Computed values

r²SCAN predicts that Ti2MoAlC2 (P63mc, hexagonal) has a lattice constant a of 3.040 Å and a lattice constant c of 18.52 Å. PBEsol predicts that the Sc5Ru4In(101) surface (P4/mmm, tetragonal) (6.3 Å film) has a work function of 3.66 eV.